tetragonal Sr$_{3}$Ti$_{2}$VN$_{6}$ (space group P4/nmm, #129), u: 5.8, j: 0.29, double counting: fixed, bands: pbesol, kelvin: 600; PBEsol+DMFT at 600 K with U = 5.8 eV, J = 0.29 eV and a fixed double counting; magnetic ions' share of the states at the poorer edge of the gap by DMFT, taken as 0 if there is no gap or a wide band sets it 0.00 %
CaV2S3 (space group R-3c); PBEsol+DMFT at 600 K; magnetic ions' share of the states at the poorer edge of the gap by DMFT, taken as 0 if there is no gap or a wide band sets it 83 %